| formula | symmetry | case | theory | result |
|---|---|---|---|---|
| orthorhombic Al₃AsSb₂ | #44 | at 6 GPa | MGGAC | computed band-gap energy 1.63 eV |
| rhombohedral BaSrPtGe | #160 | - | HSE06 | near-Fermi-level density of states (DOS, window half-width ≈ 0.2 eV) 0.490 states/eV per atom; mean carrier speed at the Fermi energy 3.653 10⁵ m/s |